| Compound | Space group | Theory | Average distance from the Se site to the atoms in its nearest-neighbour shell [angstrom] |
|---|---|---|---|
| barium lanthanum niobium selenide (Ba₂LaNbSe₆) | C2/m | PBE | 2.594 |
| ordered Sn₀.₅Ge₀.₅Bi₂Se₄ | C2/m | rVV10 | 3.006 |
| SnCSe4 | C2/m | PBEsol | 2.142 |
| manganese chromium selenide (MnCr₂Se₄) | C2/m | PBEsol | 2.531 |